Compound; System; Theory; Remark; Energy with respect to 0.5 rutile TiO2 + 0.5 rutile SnO2 [meV per formula unit]
Sn-doped rutile TiO2 (4 Sn replacing Ti in 8 formula units); 1 SQS cell, stress = 0; HSE06 on r2SCAN+rVV10 geometries; not checked against measurements; 81.2